We ran r2SCAN on HSE06 geometries on Nb on Zr's site next to interstitial H in monoclinic ZrO2 [P21/c] (charge +1, spin 1/2, about C1 symmetry, nucleus: Zr with 7 O at 2.05 to 2.26 Å, 3.41 Å from the atom with the most spin) (remark: hardly checked against measurements for such a metal; the isotropic part is numerically unsure by about 3 MHz; the isotropic part lacks core polarization; in a test radical the isotropic part was over 25% off the all-electron value) and found that its ⁹¹Zr Fermi contact term A_iso is -9.43 MHz.